Simulation summary

MoNi3/ZnO (10-10) stack by r²SCAN with HSE06 band edges (remark: this method failed its lab check) => n-SBH -0.08 eV, p-SBH 2.58 eV
Sb(0001) on Y2Si2O7(111) (thortveitite structure) by r²SCAN+rVV10 with HSE06 band edges => n-SBH 3.40 eV
hexagonal Lu (0001) on top of cubic Gd2O3 (110) by r²SCAN+rVV10 with HSE06 band edges (remark: this method failed a lab check: a barrier's change between two metals on one substrate; 4f levels left out) => n-SBH 0.86 eV, p-SBH 4.53 eV
4H-SiC–amorphous Hf0.8Dy0.2O1.9 interface by r²SCAN with hybrid band edges (remark: a learned potential made the glass; this method failed a lab check: barrier for electrons; 4f levels left out) => ΔE_c (Hf0.8Dy0.2O1.9 relative to 4H-SiC) 0.86 eV
WSi2/GaP (001) stack by r²SCAN with HSE06 band edges (remark: this method failed a lab check: a barrier's change between two contacts on one III–V crystal; this method failed a lab check: a barrier's change between two nitrides or other such compounds on Si or Ge) => n-SBH 1.24 eV, p-SBH 1.00 eV
α-FeSi2/4H-SiC (0001) stack by r²SCAN with HSE06 band edges (remark: this method failed its lab check) => n-SBH 1.20 eV, p-SBH 1.93 eV
WSi2/Ga2AsP (001) stack by r²SCAN with HSE06 band edges (remark: this method failed a lab check: a barrier's change between two contacts on one III–V crystal; this method failed a lab check: a barrier's change between two nitrides or other such compounds on Si or Ge) => n-SBH 1.19 eV, p-SBH 0.62 eV
Mo/6H-SiC (0001) stack by r²SCAN with HSE06 band edges (remark: this method failed its lab check) => n-SBH 0.60 eV, p-SBH 2.31 eV [expt.: Mo on SiC (6H): Schottky barrier for electrons 0.7 eV (300 K, n-type, C-V), Schottky barrier for holes 1.6 eV (300 K, p-type, I-V)]
Na (110)/Y2Si2O7 (110) stack by r²SCAN+rVV10 with HSE06 band edges => n-SBH 1.16 eV
Mg/F-terminated diamond (001) stack by r²SCAN with HSE06 band edges (remark: this method failed its lab check) => n-SBH 0.48 eV, p-SBH 4.82 eV
GdSi on Si(001), with segregated S by r²SCAN with HSE06 band edges (remark: this method failed its lab check; 4f levels left out) => n-SBH 0.31 eV, p-SBH 0.81 eV
cubic Cu (111) on top of orthorhombic P (010) by r²SCAN+rVV10 with HSE06 band edges (remark: this method failed a lab check: a barrier's change between two metals on one substrate) => n-SBH 0.29 eV, p-SBH 0.10 eV
tetragonal TiAl3 (112) on top of orthorhombic MgB7 (011) by r²SCAN+rVV10 with HSE06 band edges (remark: this method failed a lab check: a barrier's change between two metals on one substrate) => n-SBH 1.12 eV, p-SBH 1.03 eV
Hf2Si on 3C-SiC(110) by r²SCAN with HSE06 band edges (remark: this method failed its lab check) => n-SBH 0.44 eV, p-SBH 1.79 eV
Ti3Sb/ZnO (10-10) stack by r²SCAN with HSE06 band edges (remark: this method failed its lab check) => n-SBH -0.43 eV, p-SBH 2.93 eV
TiSb/O-terminated diamond (111) stack by r²SCAN with HSE06 band edges (remark: this method failed its lab check) => n-SBH 3.17 eV, p-SBH 2.13 eV
In(101) on LaOCl(001) (matlockite structure) by r²SCAN+rVV10 with HSE06 band edges => n-SBH 1.39 eV
orthorhombic ScGe2 (010) on top of cubic Rb2S (110) by r²SCAN+rVV10 with HSE06 band edges (remark: this method failed a lab check: a barrier's change between two metals on one substrate) => n-SBH 0.85 eV, p-SBH 2.11 eV
monolayer GaSe on AuIn2(111) by r²SCAN+rVV10 with HSE06 band edges (remark: this method failed a lab check: a barrier's change between two contacts, against spectra) => n-SBH 0.762 eV, p-SBH 2.226 eV
orthorhombic HfSi2 (010) on top of hexagonal AlN (11-20) by r²SCAN+rVV10 with HSE06 band edges (remark: this method failed a lab check: a barrier's change between two metals on one substrate) => n-SBH 2.18 eV, p-SBH 3.46 eV
P-6m2 WC(10-11) on Pnma Sn2S3(001) by r²SCAN+rVV10 with HSE06 band edges (remark: this method failed a lab check: a barrier's change between two metals on one substrate) => n-SBH 0.81 eV, p-SBH 0.41 eV
TiPt8 on In2AsP(001) by r²SCAN with HSE06 band edges (remark: this method failed its lab check) => n-SBH 0.15 eV, p-SBH 0.60 eV
P-6m2 MoP(10-10) on F-43m BAs(110) by r²SCAN+rVV10 with HSE06 band edges (remark: this method failed a lab check: a barrier's change between two metals on one substrate) => n-SBH 1.41 eV, p-SBH 0.35 eV
Gd3Si5/InAlP2 (110) stack by r²SCAN with HSE06 band edges (remark: this method failed a lab check: a barrier's change between two contacts on one III–V crystal; this method failed a lab check: a barrier's change between two nitrides or other such compounds on Si or Ge; 4f levels left out) => n-SBH 1.10 eV, p-SBH 1.13 eV
Ni2Si on Si(111), with segregated Sb by r²SCAN with HSE06 band edges (remark: this method failed its lab check) => n-SBH -0.04 eV, p-SBH 1.16 eV
NbIr3/6H-SiC (000-1) stack by r²SCAN with HSE06 band edges (remark: this method failed its lab check) => n-SBH 0.48 eV, p-SBH 2.43 eV
ScSi/Ga2AsSb (001) stack by r²SCAN with HSE06 band edges (remark: this method failed a lab check: a barrier's change between two contacts on one III–V crystal; this method failed a lab check: a barrier's change between two nitrides or other such compounds on Si or Ge) => n-SBH 0.07 eV, p-SBH 0.34 eV
I4/m Ti4O5(001) on P-4m2 InGaSb2(100) [zincblende (110)] by r²SCAN+rVV10 with HSE06 band edges (remark: this method failed a lab check: a barrier's change between two metals on one substrate) => n-SBH 0.02 eV, p-SBH 0.09 eV
Nb3Pt/In2AsP (001) stack by r²SCAN with HSE06 band edges (remark: this method failed its lab check) => n-SBH -0.04 eV, p-SBH 0.79 eV
trigonal Sc2C (0001) on top of tetragonal BaZrN2 (001) by r²SCAN+rVV10 with HSE06 band edges (remark: this method failed a lab check: a barrier's change between two metals on one substrate) => n-SBH 1.68 eV, p-SBH 0.30 eV
cubic LaZn (111) on top of rhombohedral InF3 (0001) by r²SCAN+rVV10 with HSE06 band edges (remark: this method failed a lab check: a barrier's change between two metals on one substrate) => n-SBH -0.06 eV, p-SBH 6.50 eV
Ni (111)/KCl (110) stack by r²SCAN+rVV10 with HSE06 band edges => n-SBH 2.55 eV